First-principles data

When rhombohedral YOF (element: F) is calculated with an NMR calculation (GIPAW in PBEsol, calibrated on measured shifts), the site-averaged fluorine-19 NMR chemical shift is -93 ppm.
We ran an NMR calculation (GIPAW in r2SCAN-L, calibrated on measured shifts) on Ba3Rh2F12 (Pn-3m, no. 224) (element: F) and found that its site-averaged fluorine-19 NMR chemical shift is -362 ppm.
When BaPtF4 (I4/mcm, no. 140) (element: F) is calculated with an NMR calculation (GIPAW in r2SCAN-L, calibrated on measured shifts), the site-averaged fluorine-19 NMR chemical shift is -346 ppm.